Calculated properties

formula & space group & system & theory & remark & defect formation energy [eV] \\
\hline
In3Al2N5 & R-3m & neutral In vacancy (site 1 of 2), 40-atom cell, from the pure elements & SevenNet-0+D3(BJ) (machine-learned potential) & - & 1.54 \\
Mg₂CoZn₃ & R3̄m, #166 & v_{Co}[0] defect, 24-atom cell, chemical potentials of the pure elements & BEEF-vdW & doubtful & 1.02 \\